Calculated properties

With r2SCAN, we obtain for Pb6Hg2TeSSe6 in I4mm, tetragonal a formation energy from the elements of -0.47 eV per atom.